{"compound": "Sn8Be7GeAs16", "space_group": "No. 82", "method": "r2SCANh", "ρ [g/cm3]": 5.22}
{"compound": "Ga8FeEr2", "space_group": "No. 123", "system": "(101)-oriented surface", "method": "r²SCAN", "surface formation energy [J/m²]": 1.23}
{"compound": "YIn7Se20", "space_group": "Cm", "method": "r2SCAN+rVV10", "magnetic moment [μB per atom]": 0.00}
{"compound": "Co7Fe", "space_group": "No. 187", "method": "r²SCAN", "magnetic moment [μB per atom]": 1.88}